r²SCAN predicts that W4Sn3CrCu24S32 (I-42m) (remark: the magnetic order is undecided) has a maximum on-site magnetic moment of 2.16 μB, a saturation magnetisation μ_0M_s of 0.00 T and an energy by which FM order is favored over the best competing order of -1 meV per magnetic atom.
r²SCAN predicts that Nb2PdBe3 (P63/mmc) (remark: the magnetic order is undecided) has a maximum on-site magnetic moment of 0.19 μB, a saturation magnetisation μ_0M_s of 0.00 T, a spin polarization ratio at the Fermi energy (absolute value) of 0.00 % and an energy by which FM order is favored over the best competing order of -3 meV per magnetic atom.
r²SCAN gives CrAg3La2Ca3F18 (P1) (remark: the magnetic order is undecided) a maximum on-site magnetic moment of 2.39 μB, a saturation magnetisation μ_0M_s of 0.10 T and an energy by which FM order is favored over the best competing order of 0.0 meV per magnetic atom.
r²SCAN predicts that Li12Pa3IrSe16 (P1) (remark: the magnetic order is undecided) has a maximum on-site magnetic moment of 0.63 μB, a saturation magnetisation μ_0M_s of 0.03 T and an energy by which FM order is favored over the best competing order of -2 meV per magnetic atom.
r²SCAN gives HgV23Sc4Ge24 (C2) a maximum on-site magnetic moment of 1.07 μB, a saturation magnetisation μ_0M_s of 0.01 T and a spin polarization ratio at the Fermi energy (absolute value) of 2 %.
r2SCAN+U gives Na3Fe3TiO8 (P2/m) a maximum on-site magnetic moment of 4.01 μB, a saturation magnetisation μ_0M_s of 0.00 T and an energy by which FM order is favored over the best competing order of -5 meV per magnetic atom.
r2SCAN+rVV10 predicts that Pb27Ti2IrO33 (P1) (remark: the magnetic order is undecided) has a maximum on-site magnetic moment of 0.41 μB, a saturation magnetisation μ_0M_s of 0.01 T and an energy by which FM order is favored over the best competing order of 0.0 meV per magnetic atom.
r2SCAN+U predicts that Y5V2O12 (P-1) has a maximum on-site magnetic moment of 0.40 μB, a saturation magnetisation μ_0M_s of 0.00 T and an energy by which FM order is favored over the best competing order of -4 meV per magnetic atom.
r2SCAN+rVV10 predicts that Gd7Pt2Te2 (Imm2) (remark: the magnetic order is undecided) has a maximum on-site magnetic moment of 7.49 μB, a saturation magnetisation μ_0M_s of 0.00 T, a spin polarization ratio at the Fermi energy (absolute value) of 0.00 % and an energy by which FM order is favored over the best competing order of -3 meV per magnetic atom.
r²SCAN predicts that RhPd2 (P-3m1) has a maximum on-site magnetic moment of 1.17 μB, a saturation magnetisation μ_0M_s of 0.54 T, a spin polarization ratio at the Fermi energy (absolute value) of 30 % and an energy by which FM order is favored over the best competing order of 21 meV per magnetic atom.
r²SCAN predicts that TaMn2Pt9 (P4/mmm) has a maximum on-site magnetic moment of 4.15 μB, a saturation magnetisation μ_0M_s of 0.63 T, a spin polarization ratio at the Fermi energy (absolute value) of 21 % and an energy by which FM order is favored over the best competing order of 5 meV per magnetic atom.
r²SCAN predicts that TaCoIr (P63/mmc) has a maximum on-site magnetic moment of 0.98 μB, a saturation magnetisation μ_0M_s of 0.00 T, a spin polarization ratio at the Fermi energy (absolute value) of 0.00 % and an energy by which FM order is favored over the best competing order of -4 meV per magnetic atom.